Simulation summary

formula; space group; system; functional; CBM depth below vacuum [eV]
MoCoSi(110); F-43m; 7.8 Å film; LDA; 4.76
Rb2AgTaS4; Fddd; (010) surface, 16.9 Å film; PBEsol; 3.04
HfSbTe(100); Immm; 3.8 Å film; TM; 4.03
Ca2PbSnO6; -; thin (010)-oriented layer, about 12 Å thick (on the ordered crystal's own axes), with Se for the outermost O; HSE12; 5.25
Ag2HgGeSe3Te; Cm; (010) surface, 8.4 Å film; MS0; 4.39
Hg2Zn3Se5(100); Imm2; 6.2 Å film; HSE06; 3.92
CuIn2PSe2; I-4m2; (100) surface, 6.2 Å film; HSE12; 4.52
SiC; -; P substituting for Si in a sheet, 2.78% P; PBEsol; 2.94
BaMgSi; Pnma; (010) surface, 11.9 Å film; PBEsol+D3; 2.46
TiSn3S2Se6; -; atomically thin sheet; WC; 5.91
Ge3As2P; C2/m; atomically thin sheet, 1 layer; HSE12s; 3.61
Sr2ScBiO6(010); P2_1/c; 11.6 Å film; r2SCAN; 4.60
IrPTe; Pca21; (010) surface, 12.1 Å film; SCAN+rVV10; 4.39
InAl4N5(100); I-4; 3.5 Å film; HISS; 4.80
HfSn2S3Se3; -; substitutional Pb on the Sn site (next to 4 S and 2 Se) in a sheet, 10% Pb; HISS; 5.61
In4GaAs3Sb2(11-20); R3m; 8.7 Å film; LDA; 4.17
Pb2Sn2SeTe3; R-3m; (10-10) surface, 3.8 Å film; HSE06; 4.34
KNaGdTaO5(100); P4/nmm; 5.6 Å film; PBEsol; 2.10
WMo2S4Te2; Cm; atomically thin sheet, 2 layers; r2SCAN+D3(BJ); 3.90
Ga2AlB2As5(010); Cm; 5.6 Å film; TM; 4.95
Cd3HgS4(110); Pmn2_1; 10.8 Å film; PBEsol; 4.53
wurtzite BP(10-10); -; 13.8 Å film; HSE06@PBE; 4.09
Sr2BiI; -; (11-20) film, about 10 Å thick (on the ordered crystal's own axes), with Sb for the outermost Bi; TM; 2.60
CaYIr; -; thin (110)-oriented layer, about 7 Å thick; r2SCAN; 3.07